Computed values

When chalcopyrite AgGaTe2 is calculated with PBEsol, the computed widest gap near the Fermi level is 0.278 eV and the computed gap between filled and empty levels is 0.278 eV. Measurements on it find a band gap of 1.32 eV (chalcopyrite, 300 K).
When rhombohedral Mg3Ni5O8 (R-3m) is calculated with HSE06 (remark: not the ground state), the computed widest gap near the Fermi level is 3.565 eV, the computed gap between filled and empty levels is 3.565 eV and the largest spin moment on one atom is 1.757 μB.